Simulation summary

Br1 Po1 Sc1 (space group Pmmn, No. 59), neutral Po on the Sc site, 24-atom supercell
functional: r2SCAN+D3(BJ)
average outward displacement of the defect's nearest neighbors: 0.211 Å
greatest distance moved by any host atom: 0.321 Å

cubic BaFeO3 (space group Pm-3m), As substituting for Fe, 1 in 7
functional: r2SCAN meta-GGA
a-axis lattice constant: 3.952 Å
average nearest-neighbor distance at the 6-coordinate dopant site: 1.871 Å
relative change in volume per atom: 0.969 %

ordered Ta0.5Nb0.5Ru3 (space group I4/mmm, No. 139), Pb on the Ta site, substituted fraction x = 1/4
functional: MACE-MPA-0 (machine-learned potential)
ΔE_sub: 2.80 eV

paratellurite (TeO2), (101) surface plane, t_film = 8.1 Å
functional: SevenNet-l3i5 (machine-learned potential)
surface formation energy: 0.29 J m-2

Co1 F6 Pt1 (space group P-31c, No. 163), neutral Co monovacancy, 48-atom supercell
functional: r2SCAN meta-GGA
total spin magnetic moment of the cell: 17 μ_B
maximum atom-resolved spin moment: 2.907 μ_B

(010)-oriented Al3 Ni7 surface (space group C2/m, No. 12), t_film = 7.3 Å
functional: WC
work function Φ: 4.47 eV

ZrTiN2 (space group P3m1), C substituting for N (site 2 of 6), 16.7% C
functional: rSCAN
DOS within ~0.4 eV of EF: 0.335 states/eV per atom

Ca1 Cl4 Mn1 (space group P2/m, No. 10)
functional: DFT-LDA
net magnetization: 0.83 μB/atom

Ge2 Ir1 La1 Mg1 (space group I-4m2, No. 119)
functional: DFT (PBEsol)
elastic tensor component C33: 189.7 GPa
elastic tensor component C44: 72.81 GPa
Poisson's ratio (Voigt–Reuss–Hill average): 0.271
vL (polycrystal): 4.680 km s⁻¹
S-wave velocity of the polycrystalline material: 2.623 km s⁻¹
Debye temperature (elastic): 324.5 K

(110)-oriented Ga2 N1 P1 surface (space group Pmc21, No. 26), t_film = 6.1 Å
functional: HISS
E_vac − E_CBM: 3.20 eV

H1 N1 Ra1 (space group I4mm, No. 107)
functional: r2SCAN meta-GGA
calculated largest spacing between adjacent energy levels near the Fermi level: 1.244 eV
calculated HOMO-LUMO gap: 1.244 eV

(010)-oriented Ag2 Al4 Cu3 Ti1 surface (space group Cm, No. 8), t_film = 4.1 Å
functional: DFT (PBEsol)
DOS within ~0.2 eV of EF: 0.607 states/eV per atom